Calculated properties

r2SCAN with HSE06 band edges gives interstitial Mo in HfO2 (Pca21) (remark: a lower state may be missing) a zero-phonon transition energy for hole capture by the q = +1 defect of 3.30 eV, a relaxation energy for hole capture in charge state +1 of 0.88 eV, a mean phonon energy ħω for hole capture at q = +1 of 59 meV, a classical activation energy for non-radiative capture of a hole by the defect with charge +1 of 1.67 eV and a full width at half maximum of the emission band at 300 K for hole capture at charge +1 of 0.59 eV.

r2SCAN meta-GGA gives an In atom (bonded to 6 O at 2.10 to 2.26 Å) in amorphous InGaZnO4 (cooled at 3 K/ps) (defect-free, quenched sample 1) (remark: such values missed their lab check, which had only other elements; a learned potential made the glass) an indium-115 quadrupolar coupling C_Q of -76 MHz and an EFG asymmetry parameter η of 0.30.